Computed values

| Crystal | Space group | Method | Result |
|---|---|---|---|
| RbLiSO3·2H2O | Cm, monoclinic | r²SCAN | mean Bader effective charge Q_B of Rb 0.90 e; mean Bader effective charge Q_B of Li 0.90 e; mean Bader effective charge Q_B of H 0.63 e; mean Bader effective charge Q_B of S 2.59 e; mean Bader effective charge Q_B of O -1.38 e |
| Cs3TlTh2Te6 | C2/m | r2SCAN+rVV10 | electron effective mass 0.77 m₀ |